formula & system & theory & remark & core-level C 1s binding-energy shift (relative to C bonded to H, N and 2 C in gaseous SiH3(NiPr2)) [eV] & initial-state part of the C 1s shift (relative to C bonded to H, N and 2 C in gaseous SiH3(NiPr2)) [eV] & final-state (screening) part of the C 1s shift (relative to C bonded to H, N and 2 C in gaseous SiH3(NiPr2)) [eV] \\
\hline
clean monoclinic HfO2(-111) surface & C atom (in C6H16NSi; bonded to H, N and 2 C; one of 2 alike) of reacted SiH3(NiPr2) (split into C6H16NSi (on O) and H (on Hf)), surface concentration Γ = 0.76 nm⁻² & r2SCAN ΔSCF on r2SCAN+rVV10 geometries & not checked against measurements; other products may be lower & -0.27 & 0.76 & -1.03 \\